DFT results

- Zn6SeSTe4 in C222, #21: Stillinger-Weber (force field) atomic volume 26 A^3/atom
- Na4Li2CdBr8 in I4/mmm, #139: DFT-PBEsol conduction-band effective mass 0.38 m_0
- TiGeO4(010) surface in Cmmm, #65, film thickness 16.3 Å: HSE03 theoretical direct band gap 2.340 eV
- Sn3PtSe4S4 in C2/m, #12: DFT-PBE (remark: doubtful: it includes the strain energy of another functional's geometry) enthalpy of formation -0.4 eV per atom